{"compound": "CaPd3B", "space_group": "Pm-3m", "method": "PET-OMat-S (machine-learned potential)", "compression modulus [GPa]": 117}
{"compound": "Ti2RuNi2Al5", "space_group": "P4/mmm", "method": "PET-OMat-S (machine-learned potential)", "compression modulus [GPa]": 136}
{"compound": "NpS (neptunium sulfide)", "space_group": "Fm-3m", "method": "DFT (LDA)", "compression modulus [GPa]": 119}
{"compound": "Ag3AuIn8 intermetallic", "space_group": "Ibam", "method": "PET-MAD-S 1.6 (machine-learned potential)", "compression modulus [GPa]": 55}
{"compound": "Zr5N4 (zirconium nitride)", "space_group": "I4/m", "method": "MACE-MPA-0 (machine-learned potential)", "compression modulus [GPa]": 197}
{"compound": "MgTi3Ru4 intermetallic", "space_group": "R-3m", "system": "on the lattice of MgTi3Fe4", "method": "DFT (r2SCAN)", "compression modulus [GPa]": 217}
{"compound": "Ca3Cu2Hg2P4 (calcium copper mercury phosphide)", "space_group": "P-3m1", "method": "PET-OMAD-S (machine-learned potential)", "compression modulus [GPa]": 65}
{"compound": "TiCu3 intermetallic", "space_group": "Pm-3m", "method": "DFT (r2SCAN)", "compression modulus [GPa]": 139}